F/Ge(100)-(2×1) with F-Ge-Ge-F dimers, etch step (*Ge)2GeF2 + HCl(g) → (*Ge)GeClF2 + *GeH (HCl breaking the Ge-Ge back bond; once the site has reacted with 1 F2), cell area 1.28 nm²
functional: transition-state theory on HSE06-D3(BJ)//r²SCAN+rVV10
remark: r2SCAN+rVV10 missed its lab check on barriers
decadic logarithm of the barrier-crossing frequency per vacant site in s⁻¹ from the gas at 1 Torr and 25 °C: -21.4
decadic logarithm of the barrier-crossing frequency per vacant site in s⁻¹ from the gas at 1 Torr and 250 °C: -11.1
decadic logarithm of the barrier-crossing frequency per vacant site in s⁻¹ from the gas at 1 Torr and 600 °C: -5.5
log10 of the rate constant in s⁻¹ for reaction from the adsorbed state at 25 °C: -15.5
log10 of the rate constant in s⁻¹ for reaction from the adsorbed state at 250 °C: -3.4
log10 of the rate constant in s⁻¹ for reaction from the adsorbed state at 600 °C: 3.0

α-cristobalite SiO2(101) with 4.9 single silanols per nm², etch step (*CH2)Si(CH3)3 + HF(g) → *CH3 + SiF(CH3)3(g) (HF breaking the last Si-C back bond), 1.63 nm² cell
functional: transition-state theory on r²SCAN+rVV10
remark: this method missed its lab check on barriers
decadic logarithm of the barrier-crossing frequency per vacant site in s⁻¹ from the gas at 1 Torr and 25 °C: -10.3
decadic logarithm of the barrier-crossing frequency per vacant site in s⁻¹ from the gas at 1 Torr and 250 °C: -5.0
decadic logarithm of the barrier-crossing frequency per vacant site in s⁻¹ from the gas at 1 Torr and 600 °C: -2.2
log10 of the rate constant in s⁻¹ for reaction from the adsorbed state at 25 °C: -10.1
log10 of the rate constant in s⁻¹ for reaction from the adsorbed state at 250 °C: -0.4
log10 of the rate constant in s⁻¹ for reaction from the adsorbed state at 600 °C: 4.8

clean GaAs(110) surface under +1.5% in-plane strain, reaction PH3(g) → PH2* + H* (dissociative adsorption; PH2 goes to the Ga atom and H to the As atom) at two bonded surface atoms (bare Ga and bare As), 1.39 nm² supercell
functional: transition-state theory on HSE06-D3(BJ)//r²SCAN+rVV10
remark: r2SCAN+rVV10 missed its lab check on barriers
log10 of the number of barrier crossings per second per free site from the gas at 1 Torr, 400 °C: -0.8
log10 of the number of barrier crossings per second per free site from the gas at 1 Torr, 550 °C: -0.2
log10 of the number of barrier crossings per second per free site from the gas at 1 Torr, 700 °C: 0.3
log10 of the rate constant in s⁻¹ from the adsorbed state at 400 °C: 2.6
log10 of the rate constant in s⁻¹ from the adsorbed state at 550 °C: 4.4
log10 of the rate constant in s⁻¹ from the adsorbed state at 700 °C: 5.7

Si0.5Ge0.5(100) fully covered by OH–Si–Ge–H dimers, with the adsorbates on alternating sides of the row, etch step (*Ge)2(*GeH)Si(OH) + H2O(g) → (*Ge)(*GeH)Si(OH)2 + *GeH (H2O breaking the Si-Ge back bond), at the silicon atom that originally has one 1.66 Å Si-O bond and 2.38, 2.39 and 2.46 Å Si-Ge bonds, losing the 2.39 Å bond, 1.22 nm² per cell
functional: transition-state theory on HSE06-D3(BJ)//r²SCAN+rVV10
remark: r2SCAN+rVV10 missed its lab check on barriers; one random arrangement of the alloy
decadic logarithm of the barrier-crossing frequency per vacant site in s⁻¹ from the gas at 1 Torr and 25 °C: -14.6
decadic logarithm of the barrier-crossing frequency per vacant site in s⁻¹ from the gas at 1 Torr and 250 °C: -7.8
decadic logarithm of the barrier-crossing frequency per vacant site in s⁻¹ from the gas at 1 Torr and 600 °C: -4.0
log10 of the rate constant in s⁻¹ for reaction from the adsorbed state at 25 °C: -13.8
log10 of the rate constant in s⁻¹ for reaction from the adsorbed state at 250 °C: -2.9
log10 of the rate constant in s⁻¹ for reaction from the adsorbed state at 600 °C: 2.9

Si(110), with one H on each top Si atom, etch step (*Si)(*SiH)2Si• + CH3F(g) → (*Si)(*SiH)2SiF + CH3(g) (the dangling bond taking F from CH3F), 1.25 nm² cell
functional: transition-state theory on rev-vdW-DF2//r²SCAN+rVV10
remark: r2SCAN+rVV10 missed its lab check on barriers; semilocal DFT tends to lower or remove radicals' barriers
decadic logarithm of the barrier-crossing frequency per vacant site in s⁻¹ from the gas at 1 Torr and 25 °C: -3.8
decadic logarithm of the barrier-crossing frequency per vacant site in s⁻¹ from the gas at 1 Torr and 250 °C: -0.4
decadic logarithm of the barrier-crossing frequency per vacant site in s⁻¹ from the gas at 1 Torr and 600 °C: 1.7
log10 of the rate constant in s⁻¹ for reaction from the adsorbed state at 25 °C: 3.2
log10 of the rate constant in s⁻¹ for reaction from the adsorbed state at 250 °C: 7.3

β-PbF2(111), ligand transfer F* + SiCl2(CH3)2 → Cl* + SiFCl(CH3)2, which hands Cl to a top Pb atom (originally bonded to 7 F), 1.35 nm² cell
functional: transition-state theory on RPBE//r²SCAN+rVV10
remark: r2SCAN+rVV10 missed its lab check on barriers; a barrierless path may exist; a lower path may exist
common logarithm of the reaction frequency per free site in s⁻¹ at 150 °C, gas supplied at 1 Torr: -12.4
common logarithm of the reaction frequency per free site in s⁻¹ at 250 °C, gas supplied at 1 Torr: -9.9
common logarithm of the reaction frequency per free site in s⁻¹ at 350 °C, gas supplied at 1 Torr: -8.2

amorphous HfOF2, ligand transfer F* + BCl3 → Cl* + BFCl2, which hands Cl to a top Hf atom (originally bonded to 6 F), 1.39 nm² cell
functional: transition-state theory on ωB97M-V//r²SCAN+rVV10
remark: r2SCAN+rVV10 missed its lab check on barriers; a lower path may exist; one site of one small amorphous model; the barrier may be largely the molecule's release from another site
common logarithm of the reaction frequency per free site in s⁻¹ at 150 °C, gas supplied at 1 Torr: 2.3
common logarithm of the reaction frequency per free site in s⁻¹ at 250 °C, gas supplied at 1 Torr: 2.1
common logarithm of the reaction frequency per free site in s⁻¹ at 350 °C, gas supplied at 1 Torr: 1.9
log10 of the rate constant (s⁻¹) from the adsorbed state at 150 °C: 6.3
log10 of the rate constant (s⁻¹) from the adsorbed state at 250 °C: 7.5
log10 of the rate constant (s⁻¹) from the adsorbed state at 350 °C: 8.4

otherwise H-passivated 3C-SiC(001)-2×1, reaction H(g) + CH3* → CH2* + H2(g) (abstraction by a radical) at a surface Si atom, next to an H-covered Si atom, in-plane cell area 1.52 nm²
functional: transition-state theory on r²SCAN+rVV10
remark: this method missed its lab check on barriers; a lower path may exist
log10 of the number of barrier crossings per second per free site from the gas at 1 Torr, 1100 °C: 5.2
log10 of the number of barrier crossings per second per free site from the gas at 1 Torr, 1350 °C: 5.3
log10 of the number of barrier crossings per second per free site from the gas at 1 Torr, 1600 °C: 5.4

hydroxylated rutile SnO2(110), with 4.7 terminal OH and 4.7 bridging OH per nm², reaction O-SnBr3* + H2O → O-SnBr2(OH)* + HBr (co-reactant's ligand exchange; following O-H* + SnBr4 → O-SnBr3* + HBr; the grafted Sn is bonded to one O and one OH of the surface), 1.29 nm² cell
functional: transition-state theory on ωB97M-V//r²SCAN+rVV10
remark: r2SCAN+rVV10 missed its lab check on barriers; sensitive to the slab's thickness; the products lie above the transition state
log10 of the number of barrier crossings per second per free site from the gas at 1 Torr, 100 °C: -2.6
log10 of the number of barrier crossings per second per free site from the gas at 1 Torr, 200 °C: -1.7
log10 of the number of barrier crossings per second per free site from the gas at 1 Torr, 300 °C: -1.1
log10 of the number of barrier crossings per second per free site from the gas at 1 Torr, 400 °C: -0.7
log10 of the rate constant in s⁻¹ from the adsorbed state at 100 °C: 0.9
log10 of the rate constant in s⁻¹ from the adsorbed state at 200 °C: 3.3

chlorine-terminated m-HfO2(-111) with a Cl surface density of 9.2 nm⁻², ligand transfer Cl* + Hdmae → dmae* + HCl (dmae = 2-dimethylaminoethoxide), which hands dmae to a top Hf atom (originally bonded to 4 O and 3 Cl), 1.31 nm² supercell
functional: transition-state theory on r²SCAN+rVV10
remark: this method missed its lab check on barriers; a lower path may exist; includes the strain of a crowded layer
common logarithm of the reaction frequency per free site in s⁻¹ at 150 °C, gas supplied at 1 Torr: -6.9
common logarithm of the reaction frequency per free site in s⁻¹ at 250 °C, gas supplied at 1 Torr: -5.6
common logarithm of the reaction frequency per free site in s⁻¹ at 350 °C, gas supplied at 1 Torr: -4.8
log10 of the rate constant (s⁻¹) from the adsorbed state at 150 °C: -1.4
log10 of the rate constant (s⁻¹) from the adsorbed state at 250 °C: 1.3
log10 of the rate constant (s⁻¹) from the adsorbed state at 350 °C: 3.2

GaN(000-1) with adsorbed H, reaction Zn(C2H5)2(g) + H* → ZnC2H5* + C2H6(g) (exchange with a surface group; the molecule's C atom bonds to the surface group's H atom, and the rest of the molecule stays on the surface) at a surface N atom, H-covered to 0.75 monolayer, 1.05 nm² periodic surface cell
functional: transition-state theory on r²SCAN+rVV10
remark: not checked against measurements
log10 of the number of barrier crossings per second per free site from the gas at 1 Torr, 700 °C: 1.2
log10 of the number of barrier crossings per second per free site from the gas at 1 Torr, 900 °C: 1.1
log10 of the number of barrier crossings per second per free site from the gas at 1 Torr, 1100 °C: 1.1
log10 of the rate constant in s⁻¹ from the adsorbed state at 700 °C: 7.3
log10 of the rate constant in s⁻¹ from the adsorbed state at 900 °C: 8.1
log10 of the rate constant in s⁻¹ from the adsorbed state at 1100 °C: 8.8

SrTiO3(001) (tetragonal phase, SrO termination, no adsorbates), etch step CCl4(g) → CCl3 (on 1 Sr) + Cl (on 2 Sr), where the CCl3 is held only through its Cl, with no bond from its C to the surface (CCl4 breaking its C-Cl bond), 1.21 nm² supercell
functional: transition-state theory on RPBE//r²SCAN+rVV10
remark: not checked against measurements; a structure isn't fully relaxed; the path was followed in a higher electronic state
common logarithm of the reaction frequency per free site in s⁻¹ at 25 °C, gas supplied at 1 Torr: -15.8
common logarithm of the reaction frequency per free site in s⁻¹ at 250 °C, gas supplied at 1 Torr: -7.9
common logarithm of the reaction frequency per free site in s⁻¹ at 600 °C, gas supplied at 1 Torr: -3.6

clean Co(0001) slab, etch step CF4(g) → CF3 (near the surface, with no covalent bond to it) + F (on 3 Co) (CF4 breaking its C-F bond), 0.84 nm² supercell
functional: transition-state theory on rev-vdW-DF2//r²SCAN+rVV10
remark: not checked against measurements
common logarithm of the reaction frequency per free site in s⁻¹ at 25 °C, gas supplied at 1 Torr: -19.6
common logarithm of the reaction frequency per free site in s⁻¹ at 250 °C, gas supplied at 1 Torr: -9.6
common logarithm of the reaction frequency per free site in s⁻¹ at 600 °C, gas supplied at 1 Torr: -4.0
log10 of the rate constant (s⁻¹) from the adsorbed state at 25 °C: -11.4

unpassivated clean GaSb(110) surface, reaction NH3(g) → NH2* + H* (dissociative adsorption; NH2 goes to the Ga atom and H to the Sb atom) at two bonded surface atoms (bare Ga and bare Sb), 1.58 nm² supercell
functional: transition-state theory on HSE06-D3(BJ)//r²SCAN+rVV10
remark: r2SCAN+rVV10 missed its lab check on barriers
log10 of the number of barrier crossings per second per free site from the gas at 1 Torr, 400 °C: -3.7
log10 of the number of barrier crossings per second per free site from the gas at 1 Torr, 550 °C: -2.4
log10 of the number of barrier crossings per second per free site from the gas at 1 Torr, 700 °C: -1.5
log10 of the rate constant in s⁻¹ from the adsorbed state at 400 °C: -1.7
log10 of the rate constant in s⁻¹ from the adsorbed state at 550 °C: 1.1
log10 of the rate constant in s⁻¹ from the adsorbed state at 700 °C: 3.1

adsorbate-free TiN(111) ending in a top layer of Ti, etch step CHF3(g) → CHF2 (on 3 Ti) + F (on 3 Ti) (CHF3 breaking its C-F bond), 0.93 nm² supercell
functional: transition-state theory on rev-vdW-DF2//r²SCAN+rVV10
remark: not checked against measurements; its electronic state is in doubt; r2SCAN+rVV10's magnetism here may be an artefact
common logarithm of the reaction frequency per free site in s⁻¹ at 25 °C, gas supplied at 1 Torr: -1.0
common logarithm of the reaction frequency per free site in s⁻¹ at 250 °C, gas supplied at 1 Torr: 0.6
common logarithm of the reaction frequency per free site in s⁻¹ at 600 °C, gas supplied at 1 Torr: 1.8
log10 of the rate constant (s⁻¹) from the adsorbed state at 25 °C: 7.2
log10 of the rate constant (s⁻¹) from the adsorbed state at 250 °C: 9.6

C(100)-(2×1):F diamond, singly F-terminated dimer atoms, etch step F(g) → F (on the site's own C), with the surface's C-C parted (the first reaction of F• near the C-C back bond of (*C)2(*CF)CF), 1.01 nm² supercell
functional: transition-state theory on r²SCAN+rVV10
remark: this method missed its lab check on barriers; another bond may react more easily; semilocal DFT tends to lower or remove radicals' barriers
common logarithm of the reaction frequency per free site in s⁻¹ at 25 °C, gas supplied at 1 Torr: -32.8
common logarithm of the reaction frequency per free site in s⁻¹ at 250 °C, gas supplied at 1 Torr: -17.2
common logarithm of the reaction frequency per free site in s⁻¹ at 600 °C, gas supplied at 1 Torr: -8.8
log10 of the rate constant (s⁻¹) from the adsorbed state at 25 °C: -26.9

hydroxylated bixbyite Y2O3(111) surface with a bridging OH density of 3.1 nm⁻², reaction O-Y(MeCp)2* + H2O → O-Y(MeCp)(OH)* + MeCpH (co-reactant's ligand exchange; following O-H* + Y(MeCp)3 → O-Y(MeCp)2* + MeCpH; the grafted Y is bonded to one O and one OH of the surface), 1.94 nm² supercell
functional: transition-state theory on ωB97M-V//r²SCAN+rVV10
remark: r2SCAN+rVV10 missed its lab check on barriers; the barrier may be largely the molecule's release from another site; the products lie above the transition state
log10 of the number of barrier crossings per second per free site from the gas at 1 Torr, 200 °C: 0.7
log10 of the number of barrier crossings per second per free site from the gas at 1 Torr, 300 °C: 1.0
log10 of the number of barrier crossings per second per free site from the gas at 1 Torr, 400 °C: 1.2
log10 of the rate constant in s⁻¹ from the adsorbed state at 100 °C: -1.7
log10 of the rate constant in s⁻¹ from the adsorbed state at 200 °C: 1.4
log10 of the rate constant in s⁻¹ from the adsorbed state at 300 °C: 3.4

hydroxylated anatase TiO2(001) with 4.7×10¹⁴ cm⁻² terminal OH groups, reaction O-H* + ZrCl4 → O-ZrCl3* + HCl (first ligand exchange), 1.28 nm² supercell
functional: transition-state theory on RPBE//r²SCAN+rVV10
remark: r2SCAN+rVV10 missed its lab check on barriers
log10 of the number of barrier crossings per second per free site from the gas at 1 Torr, 200 °C: -10.8
log10 of the number of barrier crossings per second per free site from the gas at 1 Torr, 300 °C: -8.8
log10 of the number of barrier crossings per second per free site from the gas at 1 Torr, 400 °C: -7.5

OH-covered a-InGaZnO4 with 6.9 OH sites per nm², reaction O-H* + Si2H6 → O-SiH3* + SiH4 (first ligand exchange), cell area 1.16 nm²
functional: transition-state theory on RPBE//r²SCAN+rVV10
remark: r2SCAN+rVV10 missed its lab check on barriers; one patch of a glass that a learned potential made
log10 of the number of barrier crossings per second per free site from the gas at 1 Torr and 100 °C: -21.0
log10 of the number of barrier crossings per second per free site from the gas at 1 Torr and 200 °C: -16.4
log10 of the number of barrier crossings per second per free site from the gas at 1 Torr and 300 °C: -13.3
log10 of the number of barrier crossings per second per free site from the gas at 1 Torr and 400 °C: -11.1

clean β-Ga2O3(010) surface, etch step CH3F(g) → CH3 (on 1 O) + F (on 2 Ga), with the surface's Ga-O parted (CH3F breaking its C-F bond), cell area 1.37 nm²
functional: transition-state theory on rev-vdW-DF2//r²SCAN+rVV10
remark: not checked against measurements; the surface is metastable, as it has a lower form
decadic logarithm of the barrier-crossing frequency per vacant site in s⁻¹ from the gas at 1 Torr and 250 °C: -4.7
decadic logarithm of the barrier-crossing frequency per vacant site in s⁻¹ from the gas at 1 Torr and 600 °C: -1.9
log10 of the rate constant in s⁻¹ for reaction from the adsorbed state at 25 °C: -9.9
log10 of the rate constant in s⁻¹ for reaction from the adsorbed state at 250 °C: -0.5
log10 of the rate constant in s⁻¹ for reaction from the adsorbed state at 600 °C: 4.5

β-Si3N4(10-10) with 4.5 NH2 and 4.5 NH per nm², reaction N-H* + WF6 → N-WF5* + HF (first ligand exchange), 1.32 nm² cell
functional: transition-state theory on RPBE//r²SCAN+rVV10
remark: r2SCAN+rVV10 missed its lab check on barriers; other bonds change too
log10 of the number of barrier crossings per second per free site from the gas at 1 Torr and 200 °C: -8.4
log10 of the number of barrier crossings per second per free site from the gas at 1 Torr and 300 °C: -6.8
log10 of the number of barrier crossings per second per free site from the gas at 1 Torr and 400 °C: -5.7

unpassivated clean AlN(10-10) surface, reaction SiH4(g) → SiH3* + H* (dissociative adsorption; SiH3 goes to the Al atom and H to the N atom) at two top atoms that face each other across a trough (bare Al and bare N), 1.23 nm² supercell
functional: transition-state theory on r²SCAN+rVV10
remark: this method missed its lab check on barriers
log10 of the number of barrier crossings per second per free site from the gas at 1 Torr, 1100 °C: 3.3
log10 of the number of barrier crossings per second per free site from the gas at 1 Torr, 1350 °C: 3.4
log10 of the number of barrier crossings per second per free site from the gas at 1 Torr, 1600 °C: 3.6
log10 of the rate constant in s⁻¹ from the adsorbed state at 1100 °C: 10.6
log10 of the rate constant in s⁻¹ from the adsorbed state at 1350 °C: 10.9
log10 of the rate constant in s⁻¹ from the adsorbed state at 1600 °C: 11.1

bare monoclinic WO3(001), etch step SOCl2(g) → 2 Cl (each on 1 W) + SO (on 1 O) (SOCl2 breaking its S-Cl bond), 1.08 nm² cell
functional: transition-state theory on rev-vdW-DF2//r²SCAN+rVV10
remark: not checked against measurements
common logarithm of the reaction frequency per free site in s⁻¹ at 25 °C, gas supplied at 1 Torr: -1.7
common logarithm of the reaction frequency per free site in s⁻¹ at 250 °C, gas supplied at 1 Torr: -1.0
common logarithm of the reaction frequency per free site in s⁻¹ at 600 °C, gas supplied at 1 Torr: -0.4
log10 of the rate constant (s⁻¹) from the adsorbed state at 25 °C: 2.6
log10 of the rate constant (s⁻¹) from the adsorbed state at 250 °C: 6.5
log10 of the rate constant (s⁻¹) from the adsorbed state at 600 °C: 8.7

AlSb (110) surface, otherwise clean, reaction AsH3(g) + CH3* → AsH2* + CH4(g) (exchange with a surface group; the molecule's H atom bonds to the surface group's C atom, and the rest of the molecule stays on the surface) at a surface Al atom, next to an H-covered Sb atom, in-plane cell area 1.61 nm²
functional: transition-state theory on r²SCAN+rVV10
remark: not checked against measurements
log10 of the number of barrier crossings per second per free site from the gas at 1 Torr, 400 °C: 0.4
log10 of the number of barrier crossings per second per free site from the gas at 1 Torr, 550 °C: 0.6
log10 of the number of barrier crossings per second per free site from the gas at 1 Torr, 700 °C: 0.8
log10 of the rate constant in s⁻¹ from the adsorbed state at 400 °C: 4.7
log10 of the rate constant in s⁻¹ from the adsorbed state at 550 °C: 5.9
log10 of the rate constant in s⁻¹ from the adsorbed state at 700 °C: 6.8

bare tetragonal W2N(001), of the β-Mo2N type, etch step *W + *NH2 + HF(g) → *W-F + NH3(g) (HF turning NH2 into NH3; once the site has reacted with 2 HF), 1.46 nm² supercell
functional: transition-state theory on RPBE//r²SCAN+rVV10
remark: not checked against measurements; its electronic state is in doubt; the surface is metastable, as it has a lower form
common logarithm of the reaction frequency per free site in s⁻¹ at 250 °C, gas supplied at 1 Torr: -0.3
common logarithm of the reaction frequency per free site in s⁻¹ at 600 °C, gas supplied at 1 Torr: 1.0
log10 of the rate constant (s⁻¹) from the adsorbed state at 25 °C: 4.1
log10 of the rate constant (s⁻¹) from the adsorbed state at 250 °C: 8.1

ML MoS2 with 1/16 of its upper-layer S sites vacant, etch step COF2(g) → COF (near the surface, with no covalent bond to it) + F (on 3 Mo) (COF2 breaking its C-F bond), cell area 1.40 nm²
functional: transition-state theory on r²SCAN+rVV10
remark: not checked against measurements
decadic logarithm of the barrier-crossing frequency per vacant site in s⁻¹ from the gas at 1 Torr and 25 °C: -19.8
decadic logarithm of the barrier-crossing frequency per vacant site in s⁻¹ from the gas at 1 Torr and 250 °C: -10.0
decadic logarithm of the barrier-crossing frequency per vacant site in s⁻¹ from the gas at 1 Torr and 600 °C: -4.6
log10 of the rate constant in s⁻¹ for reaction from the adsorbed state at 25 °C: -13.4
log10 of the rate constant in s⁻¹ for reaction from the adsorbed state at 250 °C: -2.2
log10 of the rate constant in s⁻¹ for reaction from the adsorbed state at 600 °C: 3.9

clean InSb(110), reaction Al(CH3)3(g) → Al(CH3)2* + CH3* (dissociative adsorption; Al(CH3)2 goes to the Sb atom and CH3 to the In atom) at two bonded surface atoms (bare In and bare Sb), 1.80 nm² cell
functional: transition-state theory on RPBE//r²SCAN+rVV10
remark: r2SCAN+rVV10 missed its lab check on barriers
log10 of the number of barrier crossings per second per free site from the gas at 1 Torr, 300 °C: -5.0
log10 of the number of barrier crossings per second per free site from the gas at 1 Torr, 400 °C: -4.2
log10 of the number of barrier crossings per second per free site from the gas at 1 Torr, 500 °C: -3.6

OH-covered a-Ta2O5 with 4.7 OH sites per nm², reaction O-TiCl3* + H2O → O-TiCl2(OH)* + HCl (co-reactant's ligand exchange; following O-H* + TiCl4 → O-TiCl3* + HCl; the grafted Ti is bonded to two O and one OH of the surface), cell area 1.27 nm²
functional: transition-state theory on RPBE//r²SCAN+rVV10
remark: r2SCAN+rVV10 missed its lab check on barriers; a higher saddle may lie on the way; one patch of a glass that a learned potential made; the barrier may be largely the molecule's release from another site
log10 of the number of barrier crossings per second per free site from the gas at 1 Torr and 100 °C: -3.3
log10 of the number of barrier crossings per second per free site from the gas at 1 Torr and 200 °C: -2.2
log10 of the number of barrier crossings per second per free site from the gas at 1 Torr and 300 °C: -1.4
log10 of the number of barrier crossings per second per free site from the gas at 1 Torr and 400 °C: -0.8
log10 of the rate constant (s⁻¹) for reaction from the adsorbed state at 100 °C: 3.1
log10 of the rate constant (s⁻¹) for reaction from the adsorbed state at 200 °C: 5.1

otherwise clean AlAs(110), reaction AsH3(g) + CH3* → AsH2* + CH4(g) (exchange with a surface group; the molecule's H atom bonds to the surface group's C atom, and the rest of the molecule stays on the surface) at a surface Al atom, a neighbouring As bears H, 1.36 nm² cell
functional: transition-state theory on ωB97M-V//r²SCAN+rVV10
remark: not checked against measurements
log10 of the number of barrier crossings per second per free site from the gas at 1 Torr, 400 °C: -0.5
log10 of the number of barrier crossings per second per free site from the gas at 1 Torr, 550 °C: -0.1
log10 of the number of barrier crossings per second per free site from the gas at 1 Torr, 700 °C: 0.2
log10 of the rate constant in s⁻¹ from the adsorbed state at 400 °C: 3.4
log10 of the rate constant in s⁻¹ from the adsorbed state at 550 °C: 4.9
log10 of the rate constant in s⁻¹ from the adsorbed state at 700 °C: 5.9

TiC (100) surface, no adsorbates, etch step CF4(g) → CF3 (near the surface, with no covalent bond to it) + F (on 1 Ti) (CF4 breaking its C-F bond), 1.21 nm² supercell
functional: transition-state theory on r²SCAN+rVV10
remark: not checked against measurements
common logarithm of the reaction frequency per free site in s⁻¹ at 25 °C, gas supplied at 1 Torr: -21.1
common logarithm of the reaction frequency per free site in s⁻¹ at 250 °C, gas supplied at 1 Torr: -10.4
common logarithm of the reaction frequency per free site in s⁻¹ at 600 °C, gas supplied at 1 Torr: -4.4
log10 of the rate constant (s⁻¹) from the adsorbed state at 25 °C: -15.0
log10 of the rate constant (s⁻¹) from the adsorbed state at 250 °C: -2.8
log10 of the rate constant (s⁻¹) from the adsorbed state at 600 °C: 3.8

bare InP(110) facet, reaction H2O → OH* + H* (dissociative adsorption), 1.47 nm² supercell
functional: transition-state theory on ωB97M-V//r²SCAN+rVV10
remark: r2SCAN+rVV10 missed its lab check on barriers
log10 of the number of barrier crossings per second per free site from the gas at 1 Torr, 200 °C: -3.6
log10 of the number of barrier crossings per second per free site from the gas at 1 Torr, 300 °C: -2.5
log10 of the number of barrier crossings per second per free site from the gas at 1 Torr, 400 °C: -1.8
log10 of the rate constant in s⁻¹ from the adsorbed state at 100 °C: -6.5
log10 of the rate constant in s⁻¹ from the adsorbed state at 200 °C: -2.4
log10 of the rate constant in s⁻¹ from the adsorbed state at 300 °C: 0.2

amorphous Si2N2O surface with 1.7 NH2/nm², 3.4 OH/nm² and 3.4 NH/nm², etch step (*O)Si(OH)3 + H2O(g) → *OH + Si(OH)4(g) (H2O breaking the last Si-O back bond; once the site has reacted with 2 H2O), reacting Si initially has O nearest neighbors at 1.62, 1.62, 1.63 and 1.63 Å and loses its bond to the one at 1.62 Å, 1.18 nm² cell
functional: transition-state theory on r²SCAN+rVV10
remark: this method missed its lab check on barriers; its edge-sharing tetrahedra may be unusually reactive; one patch of a glass that a learned potential made; one site of one small amorphous model; the surface is metastable, as it has a lower form
decadic logarithm of the barrier-crossing frequency per vacant site in s⁻¹ from the gas at 1 Torr and 25 °C: -13.9
decadic logarithm of the barrier-crossing frequency per vacant site in s⁻¹ from the gas at 1 Torr and 250 °C: -7.4
decadic logarithm of the barrier-crossing frequency per vacant site in s⁻¹ from the gas at 1 Torr and 600 °C: -3.8
log10 of the rate constant in s⁻¹ for reaction from the adsorbed state at 25 °C: -12.3
log10 of the rate constant in s⁻¹ for reaction from the adsorbed state at 250 °C: -2.0
log10 of the rate constant in s⁻¹ for reaction from the adsorbed state at 600 °C: 3.5